First-principles data

Q: What does PBEsol on r2SCAN+rVV10 geometries give for a free-standing (101) slab of polar orthorhombic (Pca21) Hf₀.₅Zr₀.₅O₂ with 8 cation layers (polar axis c, Hf and Zr in alternate planes, with 1 × (O²⁻ added on the positive face and O²⁻ taken off on the negative face) per 37 Å² cell) (remark: not checked against measurements; it may have no barrier to the lower form; only metastable)?
A: The ΔE_vac (P+ surface minus P− surface) is 2.22 eV.